Computed values

(101) surface of α-cristobalite SiO2 with 4.9 Q³ silanols/nm², band of the O-H stretch of weakly hydrogen-bonded OH bonded to Si (the lower in wavenumber of 2 such; one mode per cell) at the reacting site after the step O-H* + BCl3 → O-BCl2* + HCl, 1.6 nm² surface cell by r2SCAN+rVV10 (remark: the product may have lower forms) → d_avg of the bonds involved in the stretching mode 0.967 Å, Cartesian interatomic force constant along the bond 46.7 eV/Å², d(H···Cl) 2.37 Å